Computed values

SrAsH [R3m, #160], +0.75% biaxial strain in the (0001) plane by HSE06 -> optical absorption threshold at 10 per micron 2.580 eV, reflectance at 589 nm 22.32 %, refractive index at 589 nm 2.791, imaginary part of the refractive index at 589 nm 0.000, refractive index at 193 nm 2.309, imaginary part of the refractive index at 193 nm 1.496